Task: estimate the HSE result for Au_Al in w-aluminium nitride (charge -1, spin 1/2, about C3v symmetry, nucleus: Al with 4 N at 1.86 to 1.91 Å, 3.11 Å from the atom with the most spin, mean of 3 alike) (remark: the isotropic part lacks core polarization).
Answer: principal ²⁷Al hyperfine value (smallest in size) -11.7 MHz, principal ²⁷Al hyperfine value (middle in size) -12.0 MHz and principal ²⁷Al hyperfine value (largest in size) -13.0 MHz

Q: What does HSE give for Zr_Al–Mg_Al in α-aluminium oxide (charge -1, spin 1/2, about C1 symmetry, nucleus: Al with 6 O at 1.80 to 2.00 Å, 3.27 Å from the atom with the most spin) (remark: the isotropic part lacks core polarization)?
A: The principal ²⁷Al hyperfine value (smallest in size) is 14.3 MHz, the principal ²⁷Al hyperfine value (middle in size) is 15.4 MHz and the principal ²⁷Al hyperfine value (largest in size) is 17.2 MHz.